Calculations on the etch step (*Si)2(*SiF)GeF + HF(g) → (*Si)2GeF2 + *SiHF (HF breaking the Ge-Si dimer bond; Ge in place of the reacting Si atom) on dimer-reconstructed Si(100)-(2×1) surface with each dimer atom capped by one F (1.18 nm² surface cell) with transition-state theory on r2SCAN+rVV10 (remark: this method missed its lab check on barriers) yield a log10(rate/s⁻¹) per free site, from the gas at 1 Torr and 25 °C of -15.9, a log10(rate/s⁻¹) per free site, from the gas at 1 Torr and 250 °C of -7.7, a log10(rate/s⁻¹) per free site, from the gas at 1 Torr and 600 °C of -3.3, a log10 of the rate constant (s⁻¹) from the adsorbed state at 25 °C of -13.2, a log10 of the rate constant (s⁻¹) from the adsorbed state at 250 °C of -2.0 and a log10 of the rate constant (s⁻¹) from the adsorbed state at 600 °C of 4.0.
With transition-state theory on HSE06-D3(BJ)//r2SCAN+rVV10, we obtain for the reaction Ge2H6(g) → GeH3* + GeH3* (dissociative adsorption; the two halves go to facing atoms of two dimer rows) at whichever two nearby dimer atoms give the lowest path (bare Si and bare Si) on clean Ge(001)-(2×1) with its surface layer replaced by Si (2.56 nm² surface cell) (remark: r2SCAN+rVV10 missed its lab check on barriers; a state with two lone dangling bonds may have a lower, spin-polarized form) a log10(rate/s⁻¹) per free site from the gas at 1 Torr, 300 °C of 3.7, a log10(rate/s⁻¹) per free site from the gas at 1 Torr, 400 °C of 3.4, a log10(rate/s⁻¹) per free site from the gas at 1 Torr, 500 °C of 3.2, a log10 of the rate constant in s⁻¹ from the adsorbed state at 300 °C of 7.5, a log10 of the rate constant in s⁻¹ from the adsorbed state at 400 °C of 8.2 and a log10 of the rate constant in s⁻¹ from the adsorbed state at 500 °C of 8.8.
With transition-state theory on HSE06-D3(BJ)//r2SCAN+rVV10, we obtain for the etch step (*O)2SiF2 + CH3F(g) → (*O)SiF3 + *OCH3 (CH3F breaking the Si-O back bond; once the site has reacted with 1 HF) on α-cristobalite SiO2(101) with 4.9 F per nm² (1.63 nm² cell) (remark: r2SCAN+rVV10 missed its lab check on barriers) a log10(r/s⁻¹) for barrier crossing per vacant site from the gas at 1 Torr and 25 °C of -42.4, a log10(r/s⁻¹) for barrier crossing per vacant site from the gas at 1 Torr and 250 °C of -23.4, a log10(r/s⁻¹) for barrier crossing per vacant site from the gas at 1 Torr and 600 °C of -13.1, a log10 of the rate constant in s⁻¹ for reaction from the adsorbed state at 25 °C of -36.1 and a log10 of the rate constant in s⁻¹ for reaction from the adsorbed state at 250 °C of -16.0.
With transition-state theory on HSE06-D3(BJ)//r2SCAN+rVV10 with a ωB97M-V cluster correction, we obtain for the etch step (*Ge)GeF3 + HF(g) → *GeH + GeF4(g) (HF breaking the last Ge-Ge back bond; once the site has reacted with 2 HF) on hydrogen-passivated Ge(100)-2×1 surface with one hydrogen atom on each dimer atom (1.28 nm² surface cell) (remark: r2SCAN+rVV10 missed its lab check on barriers; a lower path may exist) a log10(r/s⁻¹) for barrier crossing per vacant site from the gas at 1 Torr and 25 °C of -29.9, a log10(r/s⁻¹) for barrier crossing per vacant site from the gas at 1 Torr and 250 °C of -15.9, a log10(r/s⁻¹) for barrier crossing per vacant site from the gas at 1 Torr and 600 °C of -8.3, a log10 of the rate constant in s⁻¹ for reaction from the adsorbed state at 25 °C of -25.6, a log10 of the rate constant in s⁻¹ for reaction from the adsorbed state at 250 °C of -9.3 and a log10 of the rate constant in s⁻¹ for reaction from the adsorbed state at 600 °C of -0.7.
Calculations on the reaction CH3(g) + H* → CH4(g) (abstraction by a radical) at a surface Si atom on H-covered 3C-SiC(001)-2×1 (1.52 nm² surface cell) with transition-state theory on rev-vdW-DF2//r2SCAN+rVV10 (remark: r2SCAN+rVV10 missed its lab check on barriers) yield a log10(rate/s⁻¹) per free site from the gas at 1 Torr, 1100 °C of 4.2, a log10(rate/s⁻¹) per free site from the gas at 1 Torr, 1350 °C of 4.3 and a log10(rate/s⁻¹) per free site from the gas at 1 Torr, 1600 °C of 4.4.